First-principles data

- the gas-phase reaction Hf(NMe2)3(OAc) → Hf(NMe2)3 + OAc: PBE0-D3(BJ) shortest Hf-O bond length to the leaving ligand in the reactant 2.223 Å, upper end of the range of Hf–O distances to the leaving ligand in the optimized reactant structure 2.242 Å, total Wiberg-Mayer bond index to the leaving ligand 0.78, Σq_Bader over the atoms of the leaving ligand, reactant state -0.75 e, vertical bond dissociation energy, electronic energy only 589 kJ/mol